Compound  Space group  Case  Theory  Result
rhombohedral AuPt₃Sn₈  #148  -  mBEEF  density of states within about 0.4 eV of the Fermi level 0.478 states/eV per atom
CrTi2Te4  C2/m  spins parallel  GGA-PBEsol  largest spin moment on one atom 2.878 μB; density of states within about 0.4 eV of the Fermi level 0.724 states/eV per atom; spin polarisation near the Fermi level 13.16 %
orthorhombic CuO₆PbPt₂  #65  -  LAK  theoretical band gap 0.0 eV
trigonal AuIn₂Ni₂  #156  -  GGA-PBEsol  density of states within about 0.2 eV of the Fermi level 0.516 states/eV per atom
InGaSb2  P4/mmm  +3% uniaxial strain along [110]  PET-OMat-S (machine-learned potential)  volume 27 Å³/atom
trigonal F₆Na₂Te  #162  33% unlike-species pairs, P-31m ordering  PET-MAD-S 1.6+D3(BJ) (machine-learned potential)  volume 12 Å³/atom
MgRuIn  Amm2  -1.2% biaxial strain in the (001) plane  HSE  theoretical band gap 0.0 eV
tetragonal V₃Zn₂  #139  -  r²SCAN  density of states within about 0.2 eV of the Fermi level 0.639 states/eV per atom